compound; space group; case; functional; remark; result
indium gallium zinc oxide; P2/m; O_i defect, Ga and Zn ordered in rows, charge -1, spin 1/2, about Cs symmetry, nucleus: Ga with 5 O at 1.90 to 1.94 Å, 1.92 Å from the atom with the most spin; DD-PBE0 on HSE06 geometries; "this charge is never the stable one; the state is in doubt; the isotropic part lacks core polarization"; "isotropic hf interaction constant a of ⁶⁹Ga -48.8 MHz; Ga-69 dipolar hyperfine constant A_dip (A∥ = A_iso + 2A_dip) 1.31 MHz"
bare W(110); -; "(cyclopentadienyl)tris(dimethylamido)hafnium adsorbed on a full inhibitor layer of 3-hexyne (bound by hexyne → C6H9* + ½ H2; 3.4 per nm²), less one molecule per cell,, 1.48 nm² cell"; r²SCAN+rVV10; not checked against measurements; molecular adsorption energy (negative if bound) -1.42 eV
C segregated at the Σ5 (310)[001] symmetric tilt grain boundary in fcc Rh; -; one solute atom per 0.91 nm²; RPBE; the same calculation in r2SCAN missed its lab check; ΔE_seg for the lowest-energy segregation site, bulk Rh interstitial reference (negative = attractive) -0.71 eV
single Ru adatom on a 1-ML pseudomorphic Pd overlayer on Cu(100); -; -; PBEsol; "not checked against measurements; the adatom is metastable, as it's lower once it enters or rearranges the surface; the adatom is partly embedded, or the surface buckles under it; probably depends on the cell's size; the added element's arrangement is assumed"; "adatom migration barrier for hopping in the most favourable direction 0.675 eV; Ea for exchange with a surface atom 0.829 eV"